Relaxed structures from a DFT study of the In vacancy at the P core of the perfect 60° dislocation in InP (F-43m)

They can include metastable forms and reference structures, such as a clean host or a free molecule. Learned potentials proposed many of the starting structures, and made any amorphous part.

The defect in the dipole's cell (In287P288, charge -3), relaxed in r2SCAN:
575
Lattice="19.6787 -20.5315 -0.9592 23.5939 20.5315 0.4259 0 0 16.707" pbc="T T T"
P 25.792 -0.448 -0.299
P 23.933 -3.843 -0.037
In 19.021 -2.982 -0.042
In 26.347 -2.969 -0.035
In 24.03 -16.697 0.146
P 21.709 -7.26 0.133
In 24.116 -6.403 0.105
P 16.672 -3.868 0.051
P 31.576 -3.554 0.083
P 21.553 -17.541 0.178
In 16.801 -16.683 0.246
P 24.159 -14.118 0.207
In 26.603 -13.27 0.221
P 26.648 -10.677 0.199
In 21.78 -9.823 0.2
In 29.079 -9.791 0.232
P 29.088 -7.18 0.152
In 16.89 -6.402 0.206
In 31.515 -6.198 0.194
P 16.949 -14.125 0.323
In 19.346 -13.246 0.25
P 19.377 -10.687 0.256
In 12.13 -2.653 0.312
In 14.613 -9.839 0.384
P 14.536 -7.309 0.388
In 34.207 -2.867 0.369
P 12.234 -10.702 0.528
P 42.201 -0.474 0.538
P 35.005 -0.394 0.51
In 37.477 0.433 0.529
In 9.864 -6.372 0.592
P 7.479 -7.261 0.75
P 9.873 -3.833 0.669
P 37.997 2.962 0.749
In 8.608 0.384 0.829
In 5.351 -2.954 0.878
In 35.841 7.305 0.883
In 33.429 4.024 0.956
P 33.435 6.547 1.011
P 6.089 -0.48 1.083
In 1.384 0.454 1.054
In 31.052 10.742 1.105
P 9.226 2.895 1.166
In 28.663 7.405 1.215
P 28.642 9.932 1.222
P 31.092 3.145 1.257
In 11.798 3.592 1.306
P 11.779 6.243 1.277
P 26.324 6.428 1.338
In 14.192 7.195 1.335
P 14.206 9.817 1.268
In 16.641 10.665 1.327
In 23.883 10.686 1.315
P 16.721 13.248 1.313
P 23.943 13.244 1.336
In 26.336 14.147 1.286
In 26.468 3.872 1.427
P 19.12 6.39 1.408
In 21.525 7.248 1.395
P 21.484 9.81 1.35
In 19.164 14.094 1.353
P 19.4 16.655 1.404
P 26.532 16.696 1.369
In 21.855 17.548 1.412
P 16.878 2.952 1.497
P 24.114 2.965 1.516
In 19.277 3.827 1.51
P 15.017 -0.527 1.654
In 17.338 0.417 1.723
In 24.522 0.426 1.739
P 22.153 -0.462 1.762
P 29.336 -0.41 1.764
In 22.656 -2.989 2.026
P 20.27 -3.852 2.064
P 27.678 -3.797 2.088
In 30.126 -2.867 2.117
P 25.371 -7.249 2.205
In 20.48 -6.404 2.216
In 27.793 -6.369 2.224
In 15.487 -3.004 2.159
P 17.952 -17.567 2.321
In 20.377 -16.672 2.273
P 20.533 -14.11 2.33
In 22.957 -13.255 2.296
P 22.996 -10.683 2.288
P 30.279 -10.724 2.332
In 18.184 -9.819 2.348
In 25.417 -9.824 2.28
P 18.097 -7.271 2.295
P 32.725 -7.155 2.306
In 31.434 0.822 2.317
In 15.8 -13.232 2.423
In 35.199 -6.381 2.434
P 13.156 -3.886 2.385
P 15.801 -10.689 2.462
In 13.342 -6.405 2.463
P 35.399 -3.808 2.458
In 37.91 -2.977 2.531
In 11.034 -9.832 2.608
P 38.608 -0.477 2.611
In 41.057 0.43 2.62
P 10.987 -7.311 2.659
In 34.154 0.635 2.7
In 6.293 -6.427 2.845
In 8.778 -3.091 2.839
In 36.936 3.918 2.861
P 6.392 -3.896 2.952
P 34.558 3.143 3.024
P 37.009 6.455 2.955
P 9.555 -0.647 3.075
In 32.256 7.383 3.108
P 2.494 -0.434 3.151
In 4.98 0.441 3.174
P 5.503 2.98 3.226
In 8.012 3.778 3.25
P 32.226 9.903 3.173
In 29.926 4.113 3.288
P 8.114 6.372 3.282
P 29.85 6.621 3.294
In 10.576 7.182 3.349
In 27.452 10.736 3.326
In 13.004 10.751 3.339
P 13.158 2.863 3.447
In 25.127 7.279 3.426
P 17.863 9.812 3.426
P 25.073 9.832 3.398
In 20.282 10.668 3.437
P 20.359 13.234 3.441
P 27.487 13.275 3.361
In 22.775 14.114 3.431
P 27.668 2.997 3.508
In 15.573 3.792 3.544
P 15.459 6.378 3.452
P 22.743 6.397 3.488
In 17.88 7.236 3.485
P 23.008 16.671 3.493
In 25.429 17.595 3.467
In 13.634 0.298 3.597
P 20.528 2.967 3.621
In 22.91 3.839 3.594
In 20.947 0.426 3.84
In 28.054 0.454 3.801
P 18.578 -0.453 3.855
P 25.718 -0.475 3.87
P 23.926 -3.852 4.139
In 19.05 -2.978 4.142
In 26.342 -2.984 4.143
P 21.707 -7.267 4.31
P 29.092 -7.183 4.327
In 24.113 -6.412 4.283
P 16.704 -3.879 4.25
P 31.588 -3.549 4.264
P 11.403 -0.632 4.324
P 21.536 -17.536 4.364
In 16.815 -16.683 4.425
In 24 -16.673 4.36
P 24.152 -14.102 4.394
In 26.6 -13.269 4.411
In 19.351 -13.248 4.427
P 19.378 -10.689 4.432
P 26.649 -10.677 4.377
In 21.781 -9.83 4.378
In 29.082 -9.796 4.407
In 16.897 -6.416 4.389
In 31.519 -6.198 4.372
P 16.954 -14.125 4.498
P 14.525 -7.279 4.547
In 12.06 -3.087 4.545
In 34.235 -2.864 4.541
In 14.609 -9.814 4.552
P 12.226 -10.663 4.684
P 42.175 -0.464 4.712
In 37.541 0.427 4.727
In 9.81 -6.558 4.789
P 35.111 -0.426 4.773
P 7.408 -7.322 4.921
P 9.771 -4.065 4.923
P 38.014 2.961 4.93
In 5.37 -2.93 5.06
In 33.441 4.074 5.138
In 35.848 7.342 5.05
In 8.681 0.402 5.238
In 1.358 0.459 5.24
P 33.444 6.588 5.179
P 6.119 -0.463 5.26
In 31.017 10.691 5.278
In 31.482 0.807 5.446
P 9.247 2.924 5.362
P 31.057 3.314 5.383
In 28.667 7.356 5.419
P 14.21 9.836 5.447
P 28.617 9.886 5.407
In 11.818 3.631 5.502
P 11.784 6.272 5.463
P 26.317 6.417 5.513
In 14.198 7.221 5.523
P 21.487 9.814 5.525
In 16.646 10.679 5.507
In 23.887 10.691 5.491
P 23.951 13.25 5.51
P 16.723 13.261 5.489
In 19.167 14.102 5.528
In 26.344 14.16 5.458
P 26.551 16.706 5.538
In 26.479 3.865 5.583
P 19.121 6.39 5.583
In 21.526 7.25 5.57
P 19.401 16.664 5.578
In 21.859 17.554 5.586
P 16.867 2.963 5.668
P 24.124 2.96 5.693
In 19.276 3.824 5.688
P 14.918 -0.527 5.79
P 29.318 -0.389 5.919
In 17.271 0.414 5.882
P 22.172 -0.462 5.966
In 24.542 0.424 5.952
P 20.278 -3.854 6.25
In 22.664 -2.992 6.208
P 27.683 -3.794 6.264
In 15.479 -3.006 6.314
In 30.123 -2.837 6.283
P 25.375 -7.249 6.382
In 20.482 -6.407 6.394
In 27.797 -6.367 6.399
P 17.956 -17.564 6.506
In 20.379 -16.667 6.466
P 20.535 -14.106 6.512
In 22.958 -13.251 6.491
P 22.998 -10.68 6.47
P 30.279 -10.718 6.513
In 18.182 -9.827 6.525
In 25.421 -9.825 6.462
P 18.099 -7.278 6.478
P 32.726 -7.154 6.484
In 15.791 -13.236 6.593
P 15.794 -10.691 6.625
In 35.199 -6.381 6.615
P 35.393 -3.811 6.646
In 13.343 -6.46 6.663
P 13.18 -3.938 6.657
In 37.903 -2.982 6.709
In 11.034 -9.876 6.803
P 38.626 -0.489 6.815
In 41.062 0.433 6.814
In 33.89 0.638 6.811
P 10.987 -7.361 6.869
In 6.278 -6.44 7.026
In 36.906 3.907 7.024
P 6.363 -3.907 7.141
In 8.755 -3.133 7.062
P 36.998 6.448 7.117
P 34.529 3.11 7.185
P 2.493 -0.433 7.324
In 4.981 0.44 7.342
In 32.25 7.36 7.293
P 32.217 9.878 7.346
P 5.507 2.979 7.41
P 9.473 -0.684 7.463
In 8.018 3.778 7.465
In 29.943 4.013 7.536
P 8.118 6.371 7.468
P 29.862 6.544 7.496
In 10.577 7.192 7.54
In 27.437 10.739 7.495
In 13.004 10.756 7.521
P 27.47 13.274 7.538
P 13.144 2.86 7.63
P 15.456 6.377 7.631
In 25.118 7.268 7.602
P 17.862 9.811 7.602
P 25.065 9.823 7.575
In 20.282 10.668 7.613
P 20.36 13.234 7.614
In 22.777 14.114 7.603
In 25.435 17.593 7.636
P 27.646 3.009 7.695
In 15.562 3.789 7.725
P 22.735 6.391 7.663
In 17.88 7.235 7.661
P 23.011 16.671 7.663
In 13.551 0.285 7.765
P 20.523 2.964 7.796
In 22.908 3.834 7.764
P 18.523 -0.456 8.017
In 20.902 0.418 8.008
In 28.149 0.506 7.987
P 25.796 -0.449 8.063
P 23.938 -3.844 8.318
In 19.037 -2.978 8.315
In 26.352 -2.97 8.32
P 16.688 -3.873 8.42
P 31.576 -3.555 8.435
P 21.552 -17.54 8.548
P 21.711 -7.263 8.488
P 29.09 -7.184 8.505
In 24.119 -6.405 8.458
In 31.516 -6.199 8.548
In 16.799 -16.682 8.598
In 24.03 -16.69 8.568
P 24.16 -14.114 8.579
In 26.609 -13.278 8.606
In 19.345 -13.249 8.605
P 19.377 -10.69 8.608
P 26.651 -10.683 8.557
In 21.78 -9.825 8.555
In 29.082 -9.796 8.591
In 16.891 -6.416 8.565
P 11.355 -0.627 8.628
P 16.946 -14.123 8.672
In 14.612 -9.849 8.732
P 14.533 -7.316 8.737
In 34.207 -2.866 8.721
In 12.027 -3.08 8.785
P 12.231 -10.71 8.866
P 42.183 -0.473 8.892
P 35.003 -0.392 8.861
In 37.476 0.436 8.878
In 9.804 -6.569 8.987
P 7.406 -7.346 9.087
P 37.994 2.965 9.098
P 9.746 -4.073 9.155
In 35.84 7.297 9.227
In 5.343 -2.949 9.253
In 33.429 4.019 9.306
In 1.358 0.459 9.416
P 33.434 6.54 9.359
In 31.015 10.671 9.448
P 6.059 -0.472 9.456
In 8.592 0.406 9.601
P 9.237 2.912 9.577
P 31.093 3.137 9.607
P 11.781 6.266 9.646
In 28.646 7.373 9.565
P 14.208 9.833 9.626
P 28.606 9.894 9.571
In 26.331 14.144 9.642
In 11.809 3.618 9.703
P 26.306 6.41 9.69
In 14.194 7.216 9.707
In 21.523 7.242 9.749
P 21.482 9.806 9.702
In 16.645 10.674 9.685
In 23.881 10.683 9.668
P 23.939 13.241 9.687
P 16.722 13.255 9.666
In 19.165 14.097 9.704
P 26.527 16.692 9.718
P 16.862 2.957 9.843
In 26.459 3.857 9.78
P 19.119 6.384 9.759
P 19.397 16.657 9.752
In 21.851 17.548 9.753
P 24.103 2.956 9.871
In 19.27 3.817 9.865
P 14.866 -0.524 9.976
P 22.142 -0.468 10.126
P 29.338 -0.414 10.119
In 17.232 0.403 10.065
In 24.513 0.419 10.097
P 20.273 -3.854 10.42
P 27.681 -3.799 10.442
In 22.658 -2.993 10.38
In 15.472 -2.995 10.491
In 30.129 -2.869 10.471
In 20.368 -16.671 10.635
P 22.995 -10.68 10.645
In 25.417 -9.822 10.634
P 18.1 -7.279 10.649
P 25.373 -7.248 10.558
In 20.481 -6.406 10.569
In 27.795 -6.37 10.576
P 17.944 -17.566 10.676
P 20.53 -14.108 10.687
In 22.954 -13.251 10.664
P 30.284 -10.717 10.693
In 18.182 -9.827 10.701
P 32.727 -7.149 10.662
In 31.436 0.817 10.675
In 15.796 -13.237 10.775
P 15.797 -10.694 10.813
In 13.349 -6.483 10.846
In 35.201 -6.377 10.789
P 13.193 -3.966 10.841
P 35.399 -3.804 10.812
In 37.911 -2.975 10.883
In 11.039 -9.906 10.975
P 10.999 -7.396 11.04
P 38.599 -0.474 10.965
In 41.046 0.431 10.976
In 34.156 0.634 11.055
In 6.271 -6.492 11.194
In 36.933 3.917 11.213
P 6.331 -3.97 11.311
In 8.709 -3.151 11.305
P 37.004 6.453 11.306
P 34.554 3.143 11.378
P 2.454 -0.447 11.51
In 4.918 0.441 11.521
In 32.249 7.358 11.461
P 32.215 9.875 11.521
P 5.556 2.956 11.606
In 29.923 4.098 11.64
P 29.842 6.604 11.646
P 8.131 6.361 11.656
In 10.587 7.188 11.735
In 27.433 10.704 11.68
In 13.008 10.76 11.701
P 27.458 13.239 11.717
P 13.141 2.874 11.83
In 8.116 3.753 11.756
P 15.458 6.371 11.81
P 22.728 6.38 11.844
In 17.876 7.226 11.836
In 25.112 7.259 11.781
P 17.86 9.805 11.78
P 25.054 9.811 11.754
In 20.277 10.66 11.789
P 20.35 13.226 11.792
In 22.764 14.104 11.781
P 22.981 16.662 11.839
In 25.397 17.582 11.805
P 9.323 -0.661 11.892
P 27.663 2.987 11.86
In 15.555 3.777 11.9
In 22.893 3.822 11.95
In 13.468 0.297 11.955
P 20.506 2.957 11.98
P 18.506 -0.46 12.195
P 25.717 -0.481 12.222
In 20.891 0.413 12.185
In 28.053 0.446 12.154
P 23.926 -3.855 12.493
In 19.038 -2.978 12.489
In 26.342 -2.988 12.497
In 24.113 -6.413 12.635
P 16.698 -3.884 12.579
P 31.59 -3.546 12.62
P 21.539 -17.539 12.717
In 24.015 -16.69 12.712
P 24.158 -14.112 12.747
P 26.648 -10.668 12.731
In 21.778 -9.827 12.731
P 21.706 -7.265 12.664
P 29.093 -7.177 12.682
In 16.895 -6.421 12.738
In 31.521 -6.193 12.728
In 16.807 -16.683 12.78
In 26.606 -13.259 12.763
In 19.345 -13.248 12.781
P 19.375 -10.689 12.786
In 29.083 -9.789 12.764
P 16.948 -14.126 12.853
In 14.613 -9.84 12.916
P 14.537 -7.311 12.927
In 12.005 -3.1 12.939
In 34.238 -2.863 12.897
P 11.293 -0.657 12.866
P 12.231 -10.69 13.06
P 42.164 -0.466 13.069
P 35.11 -0.425 13.13
In 37.538 0.427 13.085
In 9.805 -6.628 13.15
P 7.395 -7.362 13.273
P 9.757 -4.149 13.317
P 38.007 2.962 13.286
In 5.224 -3.121 13.416
In 35.849 7.32 13.414
In 33.438 4.07 13.495
P 33.439 6.583 13.539
P 5.967 -0.677 13.553
P 8.03 0.259 13.628
In 1.341 0.461 13.602
In 31.009 10.657 13.63
P 9.389 2.762 13.743
P 31.054 3.31 13.739
In 31.481 0.805 13.804
P 11.832 6.296 13.832
In 28.659 7.338 13.772
P 14.224 9.849 13.804
P 28.607 9.865 13.761
In 23.862 10.656 13.849
P 16.726 13.264 13.844
In 26.296 14.086 13.816
In 11.788 3.641 13.91
In 26.473 3.854 13.936
P 19.101 6.365 13.939
P 26.308 6.404 13.867
In 14.219 7.236 13.89
In 21.505 7.226 13.928
P 21.464 9.788 13.881
In 16.655 10.684 13.863
P 23.906 13.208 13.866
In 19.167 14.102 13.883
P 26.422 16.622 13.893
P 19.397 16.664 13.932
In 21.852 17.552 13.941
P 16.833 2.932 14.027
P 24.117 2.953 14.046
In 19.242 3.798 14.051
P 14.809 -0.544 14.169
In 17.177 0.376 14.238
P 22.159 -0.467 14.298
P 29.317 -0.391 14.273
In 24.53 0.417 14.295
P 20.268 -3.853 14.598
P 27.682 -3.793 14.619
In 15.456 -3.008 14.627
In 22.654 -2.995 14.558
In 30.123 -2.837 14.638
P 25.373 -7.244 14.736
In 20.479 -6.405 14.746
In 20.373 -16.666 14.812
In 22.956 -13.248 14.832
P 22.995 -10.678 14.821
In 25.417 -9.819 14.812
P 18.099 -7.277 14.829
P 32.728 -7.151 14.84
In 27.796 -6.364 14.753
P 17.951 -17.565 14.858
P 20.532 -14.105 14.863
P 30.281 -10.71 14.868
In 18.181 -9.825 14.88
In 15.791 -13.243 14.954
P 15.798 -10.699 14.992
In 13.338 -6.457 15.026
In 35.201 -6.38 14.97
P 13.174 -3.946 15.016
P 35.396 -3.811 15.002
In 37.907 -2.983 15.067
In 11.034 -9.883 15.172
P 10.994 -7.37 15.236
P 38.627 -0.489 15.173
In 41.062 0.431 15.174
In 33.888 0.637 15.17
In 8.669 -3.008 15.322
P 9.275 -0.55 15.25
In 6.281 -6.48 15.388
In 36.904 3.902 15.386
P 6.342 -3.962 15.489
P 34.526 3.109 15.544
P 36.998 6.441 15.484
P 2.505 -0.449 15.662
In 5.005 0.421 15.674
P 5.562 2.955 15.729
In 8.118 3.773 15.699
In 32.248 7.364 15.654
P 32.215 9.883 15.709
P 8.126 6.375 15.808
In 29.943 4.016 15.891
P 29.861 6.547 15.852
In 10.582 7.199 15.878
P 25.062 9.813 15.931
In 27.435 10.723 15.854
In 13.007 10.759 15.874
P 27.466 13.254 15.894
P 13.074 2.604 16.015
P 27.647 3.011 16.049
P 15.426 6.28 15.986
P 22.732 6.385 16.018
In 17.842 7.184 16.018
In 25.116 7.26 15.958
P 17.846 9.774 15.957
In 20.264 10.646 15.969
P 20.346 13.217 15.971
In 22.761 14.102 15.964
P 22.989 16.661 16.024
In 25.409 17.583 16.006
P 20.52 2.959 16.149
In 15.474 3.645 16.096
In 22.904 3.829 16.118
P 18.531 -0.461 16.343
In 13.365 -0.098 16.291
In 20.903 0.412 16.344
In 28.145 0.506 16.338
